First-principles data

A (110) slab of GaCu₂Ti (Fm3̄m) (6.3 Å film) was studied in DFT (LDA), where its density of states N(E) averaged over approximately EF ± 0.2 eV equals 0.764 states/eV per atom.
Ga₃PtSr (Cmcm) was studied in DFT-r2SCAN, where its density of states N(E) averaged over approximately EF ± 0.2 eV equals 0.283 states/eV per atom.